DFT results

wurtzite GaN in P63mc, interstitial Ti, charge +1, spin 3/2, about C3v symmetry, nucleus: Ga with 4 N at 1.92 to 2.04 Å and 1 Ti at 2.56 Å, 2.56 Å from the atom with the most spin, mean of 3 alike | r2SCAN on HSE06 geometries (remark: the ground state is unsure; the isotropic part lacks core polarization; in a test radical the isotropic part was over 25% off the all-electron value) | isotropic ⁶⁹Ga hyperfine coupling a -9.77 MHz | axial ⁶⁹Ga hyperfine coupling b (A∥ = a + 2b) 3.02 MHz
aqueous [Au(C2H3O2)(H2O)], linear, singlet, ligand bound by 1 carboxyl O; ligand, in any protonation state: acetate | B3LYP-D4/C-PCM with no outer waters | highest harmonic wavenumber 3778 cm-1